Calculated properties

ordered MgI0.5Cl1.5 (P-3m1, no. 164) by r2SCAN with spin–orbit coupling => spin splitting of the valence band 0.00 meV, α (VB spin splitting) 0.00 eV Å, conduction-band spin splitting Δ_c 0.00 meV, linear spin-splitting coefficient of the conduction band 0.00 eV Å